With DFT (r2SCAN), we obtain for Ga5Al2N7 (space group Imm2) (Imm2 order with 48% unlike pairs) an energy of formation of -0.96 eV per atom.

With TM, we obtain for SnW₂Hf (space group P2₁/m) an energy of formation of -0.05 eV per atom.

Calculations on Hf₄Se₇Te (space group P3m1) with r2SCAN+SOC (remark: doubtful: it includes the strain energy of another functional's geometry) yield an energy of formation of -1.47 eV per atom.

With PET-OMat-S (machine-learned potential), we obtain for Pb₂IrU (space group Immm) an energy of formation of 0.12 eV per atom.

With PET-OMat-S (machine-learned potential), we obtain for Pb₅S₂SeTe₂ (space group C2/m) an energy of formation of -0.48 eV per atom.

With MACE-MPA-0 (machine-learned potential), we obtain for GaIn₄N₅ (space group R3̄m) an energy of formation of 0.22 eV per atom.

Calculations on Cd4SnO5 (space group I4) with DFT (LDA) (remark: doubtful: it includes the strain energy of another functional's geometry) yield an energy of formation of -1.22 eV per atom.

With DFT (LDA), we obtain for C₁₆H₁₂N₈Te₂ (space group P1̄) (remark: doubtful: it includes the strain energy of another functional's geometry) an energy of formation of 0.07 eV per atom.

With optPBE-vdW, we obtain for Pt₃CoFe₂ (space group P2/m) an energy of formation of -0.18 eV per atom.

Calculations on Fe₅W (space group P6̄2m) with DFT (PBEsol) (remark: doubtful) yield an energy of formation of 0.03 eV per atom.

With DFT (r2SCAN), we obtain for PtBa₄ (space group Pm3̄m) an energy of formation of -0.42 eV per atom.

With DFT (LDA), we obtain for Mg₃CaGe₈O₂₀ (space group Pm) (remark: doubtful: it includes the strain energy of another functional's geometry) an energy of formation of -2.30 eV per atom.

Calculations on Sn₄CaSr (space group P2/m) with DFT (PBEsol) yield an energy of formation of -0.51 eV per atom.

With DFT (PBEsol), we obtain for Co5Pd2 (space group Immm) (spins ferromagnetic) an energy of formation of 0.05 eV per atom.

With DFT (r2SCAN), we obtain for YCaPTe (space group R3m) an energy of formation of -1.80 eV per atom.

Calculations on NbRb₃Se₂Te₂ (space group Fmm2) with r2SCAN+rVV10+SOC yield an energy of formation of -1.14 eV per atom.

Calculations on Ga₂Sc₃Y₃N₈ (space group R3m) with hybrid DFT (HSE06) yield an energy of formation of -1.40 eV per atom.

Calculations on Sc4Ir3 (space group R-3m) with AM05 (remark: doubtful: it includes the strain energy of another functional's geometry) yield an energy of formation of -0.83 eV per atom.

Calculations on CaBa₄O₅ (space group I4/m) with hybrid DFT (HSE06) yield an energy of formation of -2.59 eV per atom.

Calculations on Y2Hf2Rh3 (space group R-3m) with hybrid DFT (HSE06) (remark: doubtful: it includes the strain energy of another functional's geometry) yield an energy of formation of -0.98 eV per atom.

Calculations on Tl₄HgP₄Te (space group R3m) with SCAN (remark: doubtful: it includes the strain energy of another functional's geometry) yield an energy of formation of 0.13 eV per atom.

Calculations on NiLaO₄ (space group P1̄) with MS-PBEl (remark: doubtful: it includes the strain energy of another functional's geometry) yield an energy of formation of -1.66 eV per atom.

With DFT (PBEsol), we obtain for Si₄CN₃ (space group Cmmm) an energy of formation of 0.16 eV per atom.

Calculations on CdPI (space group Cmcm) with rVV10 yield an energy of formation of -0.41 eV per atom.